Computed values

rev-vdW-DF2 on r²SCAN+rVV10 geometries predicts that the reaction C=C + HF → C(F)-CH of one molecule with one C=C bond in hydrogenated amorphous carbon with 36 atomic percent hydrogen (simulated as C96H54) (at the bond with the lowest transition state found) (remark: barely checked against measurements; the glass is a bond-switching model; probably about 0.2 eV too low, to judge by coupled cluster on molecules) has an E_act with respect to the molecule's most favorable state next to the bond of 0.87 eV.